Calculated properties

When Ag substituting for Ni (site 2 of 7) in CoNi7Ge4 (Pm) (1 in 14) is calculated with r²SCAN+rVV10, the density of states within about 0.4 eV of the Fermi energy is 0.489 states/eV per atom.

We ran HSE06 on Pb replacing Sn (Pb(Sn)) in Sn2NiY6 (P-62m) (substituted fraction x = 1/6) and found that its density of states within about 0.4 eV of the Fermi energy is 0.964 states/eV per atom.

When Al4Co2Ru3Ta (Amm2) is calculated with PBEsol, the density of states within about 0.4 eV of the Fermi energy is 0.444 states/eV per atom, the spin polarization around the Fermi energy is -0.73 % and the largest on-site spin moment is 0.065 μB.

When Ta3MnSe8 (Imm2) is calculated with PBEsol (remark: not the ground state), the density of states within about 0.4 eV of the Fermi energy is 0.548 states/eV per atom, the spin polarization around the Fermi energy is -12.85 % and the largest on-site spin moment is 2.792 μB.

When Pa3As4 (I-43d) is calculated with r²SCAN+SOC, the density of states within about 0.4 eV of the Fermi energy is 1.796 states/eV per atom.

We ran AM05 on GaPdF6 (P-1) and found that its density of states within about 0.4 eV of the Fermi energy is 0.421 states/eV per atom.

When Ti replacing Mo (Ti(Mo)) in A15 Mo3Ge (substituted fraction x = 1/24) is calculated with r2SCAN, the density of states within about 0.4 eV of the Fermi energy is 0.472 states/eV per atom.

We ran HSE06 on Ag replacing Pd (Ag(Pd)) (5-fold site) in InPd3La2Si4 (P-4m2) (substituted fraction x = 1/12) and found that its density of states within about 0.4 eV of the Fermi energy is 0.259 states/eV per atom.